Crystal, Space group, Case, Theory, Sodium binding energy (weakest-bound atom) [eV], Deintercalation potential of the least strongly bound Na atom [V], Partial atomic volume of the most easily extracted sodium atom [Å3], ΔM_tot of the cell on removal of one Na atom [μB]
CuLiNa2Te2, P-4m2, element: Na, r²SCAN, 2.05, 2.05, 6.8, 0.00